{"compound": "amorphous indium gallium zinc oxide with an atomic ratio of In:Ga:Zn = 2:3:1", "system": "O atom (bonded to 1 In and 2 Ga; 2.79 Å from the defect) at an O vacancy holding one H (charge -1; as H on metal; the missing O was bonded to 1 In and 2 Ga; nearest metals Ga at 1.6 Å, Ga at 2.2 Å, In at 2.5 Å, Ga at 2.7 Å and Ga at 3.5 Å)", "method": "HSE06 on r2SCAN geometries", "remark": "such values missed their lab check; a learned potential made the glass; it may ionize in a larger cell; metals trap two of the electrons, and in HSE06 such forms are almost never as stable as charge +1", "¹⁷O C_Q [MHz]": 3.70}
{"compound": "elementary step SiHBr3* + * → SiBr3* + H* on Mo3Si(110) with Si termination", "method": "harmonic transition-state theory on rev-vdW-DF2", "remark": "this method missed its lab check on barriers; the barrier may be too low, as DFT didn't follow the whole path; it probably has a faster way to split", "decadic logarithm of the forward rate coefficient in s⁻¹ at 200 °C": 9.7, "decadic logarithm of the forward rate coefficient in s⁻¹ at 300 °C": 10.2, "decadic logarithm of the forward rate coefficient in s⁻¹ at 400 °C": 10.6, "300 °C reverse rate constant per site at unit coverages, log10(k/s⁻¹)": -0.2, "log10 of the reactive sticking coefficient at 300 °C": -1.6}
{"compound": "Ruddlesden-Popper-type Ca3Zr2O7", "system": "(001) film at -2% biaxial strain, space group Cmc21", "method": "DFT-PBEsol", "remark": "not checked against measurements", "lowest zone-center optical phonon frequency of the 24-atom cell without LO-TO splitting [cm-1]": 79, "maximum zone-center optical frequency ω_max for the 24-atom cell excluding LO-TO splitting [cm-1]": 777}
{"compound": "Pca2₁ Hf0.5Zr0.5O2 with 9.38% Ti on the cation sites", "system": "stress-free, one Zr15Hf14Ti3O64 SQS, homogeneous ferroelectric reversal along the tetragonal-mediated path", "method": "r2SCAN+rVV10", "remark": "this method missed its lab check; real films switch at far lower fields", "Ec (intrinsic, max. path slope, forward) [MV/cm]": 9.4, "backward-switching intrinsic Ec, from the steepest gradient of the energy–polarization path [MV/cm]": 14.4}
{"compound": "single Mo adatom on a MoTe2 monolayer", "method": "transition-state theory on HSE06//r2SCAN+rVV10 with r2SCAN+rVV10's prefactor", "remark": "the same calculation in r2SCAN+rVV10 missed its lab check on barriers; the adatom is metastable, as it's lower once it enters or rearranges the surface; functionals disagree on its spin", "adatom hop rate per path along the easy diffusion direction at 25 °C [s⁻¹]": 5.7e+09, "adatom hop rate per path along the easy diffusion direction at 100 °C [s⁻¹]": 2e+10, "adatom hop rate per path along the easy diffusion direction at 250 °C [s⁻¹]": 8.1e+10}
{"compound": "diamond cubic Si", "space_group": "Fd-3m", "system": "B on Si's site next to N on Si's site, charge 0, C3v symmetry, local vibrational mode: the 2nd highest of 2, 2-fold degenerate", "method": "DFT-r2SCAN", "harmonic frequency ω [cm-1]": 660, "harmonic mode frequency ω (64-site supercell, Brillouin zone sampled at one point) [cm-1]": 655, "harmonic vibrational frequency with the defect's ¹⁴N replaced by ¹⁵N [cm-1]": 642}
{"compound": "amorphous organosilicate dielectric (SiCOH) averaging 0.67 methyl groups per silicon atom (simulated as Si27C18O45H54)", "system": "one H2 molecule, transition state with a closest contact of 2.34 Å between two H atoms, at the bottleneck of one cell, centered 1.9 Å from the nearest atom of the glass before insertion", "method": "r2SCAN+rVV10", "remark": "the glass is a bond-switching model", "total Bader charge of the molecule [e]": 0.00, "molecular bond length [angstrom]": 0.744, "largest shift in position of a host atom [angstrom]": 0.74, "distortion energy of the glass matrix [eV]": 0.05}
{"compound": "free-standing monolayer 1H-MoS2 with one Re_Mo substitutional defect and one adsorbed Ir atom", "system": "at the relaxed adatom position", "method": "r2SCAN+rVV10", "remark": "this method missed its lab check", "distance from the sheet's mid-plane [angstrom]": 2.60}
{"compound": "C1 Si1", "space_group": "P6_3mc, #186", "system": "interstitial sodium at the (0001) quadruple Shockley stacking fault, (4,4) in Zhdanov notation,, 4H polytype, Zhdanov notation read toward the Si face, charge state +1, relative to its most stable bulk site on the lower-energy side of the polar fault", "method": "r2SCAN (VASP)", "remark": "not checked against measurements; uncertain by about 0.01 eV from the potential step across the fault", "defect site energy at a distance of 4.7 Å from the central plane of the fault in the cation-face direction (coordination: 4 Si, 6 C) [eV]": 1.970, "site energy E_site for a position adjacent to 4 C and offset 12.3 Å from the middle of the fault toward the anion-polar face [eV]": 1.392, "defect site energy at a distance of 12.3 Å from the central plane of the fault in the cation-face direction (coordination: 4 Si, 6 C) [eV]": 2.025, "site energy E_site for a position adjacent to 4 Si and 6 C, offset 12.9 Å from the middle of the fault toward the anion-polar face [eV]": 1.772, "E_site (12.9 Å from the fault midplane toward the cation face, neighbors: 4 C) [eV]": 1.645}
{"compound": "amorphous Si42C10O64 cell representing H-free SiOC with 9 at.% C", "system": "reaction Si-C + NH3 → Si-NH2 + H-C of one molecule with one Si-C bond, for a single site chosen for its low-energy transition state, bond length 2.05 Å, the Si under attack bound to 2 O and 2 C and the departing C to 4 Si, Si–C–Si angles to the bond 100°, 101° and 113°", "method": "rev-vdW-DF2 on r2SCAN+rVV10 geometries", "remark": "the same calculation in r2SCAN+rVV10 missed its lab check on reaction energies; the glass is a bond-switching model", "energy of reaction from the separated gas molecule and glass, negative when energetically favored [eV]": -0.25}
{"compound": "an O vacancy near the interface of amorphous HfO2 on amorphous In2O3", "system": "2.0 Å into the amorphous HfO2 from interface 1", "method": "DFT-HSE06", "remark": "one site in one model; one charge is only metastable; a lower structure may be missing; this method missed its lab check", "defect level (+2/0) above EV of a-In2O3 [eV]": 3.18}
{"compound": "β-Si3N4", "system": "point defect Nb(Si), total spin moment of 1 μB in the -2 charge state and 0 μB in the -3 charge state", "method": "DD-r2SCAN", "remark": "one charge is never the lowest (negative U); such values missed their lab check", "vertical absorption energy for exciting an electron from the defect at charge -3 to the conduction band [eV]": 2.56, "vertical PL energy, valence band hole captured by the defect at q = -3 [eV]": 4.39}